Simulation summary

When the reaction of PtF6 with CH3OH to form Pt(CH3O)F5 and HF in the gas phase is calculated with ωB97X-D3(BJ), the distance between the newly bonded H and F atoms in the second product is 0.93 Å and the BO_Mayer(H–F) of the new bond in product 2 is 0.97. When the post-reactive complex in the gas-phase reaction of PtF5I with HI to give PtF4I2 and HF (triplet state) is calculated with ωB97X-D3(BJ), the r(H–F) for the bond made in the reaction is 1.00 Å and the MBO(H–F) for the bond formed during the reaction is 0.77.